hybrid DFT (HSE06) predicts that monoclinic SbAs₃S₄Te₂ [Cm] has a CBM effective mass of 0.79 mₑ.
MS2 gives cubic Cs₂SiH₆ [Fm3̄m] (+2% [001] uniaxial strain) a CBM effective mass of 0.45 mₑ.
hybrid DFT (HSE06) gives orthorhombic PdCs₂F₃Cl [Amm2] (remark: doubtful) a CBM effective mass of 2.29 mₑ.
hybrid DFT (HSE06) gives tetragonal InCs₂Cl₅ [P4/mmm] (-0.5% [100] uniaxial strain) a CBM effective mass of 0.62 mₑ.
rVV10 gives orthorhombic SnH₃BrClF [Pnma] (remark: doubtful) a CBM effective mass of 1.79 mₑ.
rMS-RPBEl gives monoclinic Pt₂TiHfS₈ [P2/m] (remark: doubtful) a CBM effective mass of 0.51 mₑ.
mBJ predicts that monoclinic AlGa₇N₈ [Cm] (at 8 GPa) has a CBM effective mass of 0.27 mₑ.
DFT (LDA) gives hexagonal cadmium cyanamide (CdCN₂) [P6₃/mmc] a CBM effective mass of 0.49 mₑ.
DFT (LDA) predicts that C12H16CdN2S8 [C2/m] (-0.8% biaxial strain in the (010) plane) has a CBM effective mass of 1.55 mₑ.
DFT-PBEsol predicts that tetragonal MnCu₂Cl₄ [I4̄] has a CBM effective mass of 2.28 mₑ.
AK13 gives hexagonal tungsten diselenide (WSe₂) [P6̄m2] (at 4 GPa) a CBM effective mass of 0.62 mₑ.
DFT-PBEsol gives rhombohedral Bi₂ScLiO₆ [R3] a CBM effective mass of 0.56 mₑ.
HLE16 predicts that orthorhombic CuBiBaS₃ [Cmcm] (remark: doubtful) has a CBM effective mass of 0.39 mₑ.
r2SCAN+rVV10 gives MnC18N5H16O4 [P-1] (+4.5% uniaxial strain along [001], other dimensions held) (remark: doubtful) a CBM effective mass of 3.01 mₑ.
r2SCAN+D3(BJ)-ATM predicts that monoclinic C₃H₉ClSi [P2₁/m] (at 2 GPa) has a CBM effective mass of 1.05 mₑ.
DFT (r2SCAN) gives chalcopyrite cadmium tin phosphide ([110]–[001] shear strain: +5.4%) a CBM effective mass of 0.07 mₑ. Experimentally, unstrained CdSnP2 (I-42d) has an electron mass of 0.035 m_e (density-of-states).